Computed values

Compound & Case & Method & Remark & ¹⁷O isotropic hyperfine coupling constant [MHz] & ¹⁷O hyperfine principal value (smallest in magnitude) [MHz] & Principal value of A(¹⁷O) with the second-largest magnitude [MHz] & Largest-magnitude principal component of the oxygen-17 hyperfine interaction [MHz] \\
\hline
amorphous indium-gallium oxide (3:1 In:Ga) & O atom (neighbours In at 2.13 Å (which has 6 O), In at 2.17 Å (5 O), In at 2.19 Å (5 O), In at 2.27 Å (6 O); 3.29 Å from the defect) at an O vacancy holding one H (charge 0; as H on metal; the missing O was bonded to 4 In; nearest metals In at 1.9 Å, In at 2.0 Å, In at 2.4 Å, In at 3.8 Å and In at 3.8 Å) & HSE06 on r2SCAN geometries & not checked against measurements; a learned potential made the glass; it may ionize in a larger cell; this form is never the stable one in HSE06 & -55.1 & -47.7 & -47.9 & -69.8 \\
a-InGaZnO$_4$ cooled at a rate of 3 × 10¹² K/s & O atom (neighbours Ga at 1.96 Å (which has 4 O), Ga at 1.96 Å (4 O), Zn at 2.13 Å (5 O), In at 2.30 Å (6 O); 2.68 Å from the defect) at an O vacancy (charge +1; the missing O was bonded to 1 In, 1 Ga and 2 Zn; nearest metals In at 1.7 Å, Ga at 2.0 Å, Zn at 2.3 Å, Zn at 2.6 Å and Ga at 3.5 Å) & HSE06 on r2SCAN geometries & not checked against measurements; a learned potential made the glass; this form is never the stable one in HSE06 & -32.0 & -24.2 & -24.5 & -47.2 \\
amorphous mixed oxide of indium, gallium and zinc in the atomic proportions 5:1:6 & O atom (neighbours In at 2.23 Å (which has 6 O), In at 2.36 Å (6 O), Zn at 2.38 Å (5 O), In at 2.39 Å (4 O), In at 2.40 Å (6 O); 2.5 Å from the defect) at an O vacancy (charge +1; the missing O was bonded to 2 In and 2 Zn; nearest metals In at 1.7 Å, In at 2.1 Å, Zn at 2.4 Å, Zn at 2.7 Å and Zn at 2.9 Å) & HSE06 on r2SCAN geometries & not checked against measurements; a learned potential made the glass; it may ionize in a larger cell; this form is never the stable one in HSE06 & -46.9 & -34.6 & -34.9 & -71.0 \\
amorphous mixed oxide of indium, gallium and zinc in the atomic proportions 3:1:2 & O atom (neighbours Ga at 1.86 Å (which has 4 O), Zn at 2.06 Å (4 O), In at 2.12 Å (3 O), In at 2.38 Å (6 O); 4.01 Å from the defect) at an O vacancy holding one H (charge 0; as H on metal; the missing O was bonded to 3 In; nearest metals In at 2.0 Å, In at 2.2 Å, In at 2.4 Å, Zn at 3.4 Å and Zn at 3.5 Å) & r²SCAN & not checked against measurements; a learned potential made the glass; it may ionize in a larger cell; this form is never the stable one in HSE06 & -109 & -99.0 & -99.0 & -129 \\
amorphous Ga-Zn oxide (Ga:Zn = 5:1) & O atom (neighbours Ga at 1.89 Å (which has 5 O), Ga at 1.91 Å (3 O), Ga at 2.03 Å (5 O), Zn at 2.38 Å (5 O); 2.5 Å from the defect) at an O vacancy holding two H (charge +1; as H2; the missing O was bonded to 3 Ga; nearest metals Ga at 1.7 Å, Ga at 2.6 Å, Ga at 2.8 Å, Ga at 2.9 Å and Ga at 3.4 Å) & HSE06 on r2SCAN geometries & not checked against measurements; a learned potential made the glass; this form is never the stable one in HSE06 & -65.7 & -55.3 & -56.1 & -85.6 \\
amorphous Ga2O3 & O atom (neighbours Ga at 1.87 Å (which has 4 O), Ga at 1.88 Å (5 O), Ga at 1.92 Å (3 O); 2.99 Å from the defect) at an O vacancy (charge +1; the missing O was bonded to 3 Ga; nearest metals Ga at 1.7 Å, Ga at 2.0 Å, Ga at 2.3 Å, Ga at 3.1 Å and Ga at 3.2 Å) & r²SCAN & not checked against measurements; a learned potential made the glass; this form is never the stable one in HSE06 & -60.5 & -48.1 & -48.3 & -85.1 \\
amorphous indium-zinc oxide (5:1 In:Zn) & O atom (neighbours In at 2.16 Å (which has 6 O), In at 2.17 Å (5 O), In at 2.30 Å (5 O), In at 2.34 Å (6 O); 3.08 Å from the defect) at an O vacancy (charge +1; the missing O was bonded to 1 In and 2 Zn; nearest metals Zn at 1.8 Å, In at 2.0 Å, Zn at 2.3 Å, In at 3.1 Å and In at 3.6 Å) & r²SCAN & not checked against measurements; a learned potential made the glass; it may ionize in a larger cell; this form is never the stable one in HSE06 & -50.0 & -42.5 & -42.7 & -64.8 \\
amorphous In-Zn oxide (In:Zn = 1:2) & O atom (neighbours Zn at 1.93 Å (which has 3 O), Zn at 2.02 Å (4 O), In at 2.17 Å (6 O), In at 2.31 Å (6 O); 2.81 Å from the defect) at an O vacancy (charge +1; the missing O was bonded to 4 Zn; nearest metals Zn at 1.9 Å, Zn at 1.9 Å, Zn at 2.0 Å, Zn at 2.4 Å and Zn at 3.4 Å) & HSE06 on r2SCAN geometries & not checked against measurements; a learned potential made the glass; it may ionize in a larger cell; this form is never the stable one in HSE06 & -45.3 & -38.3 & -38.4 & -59.4 \\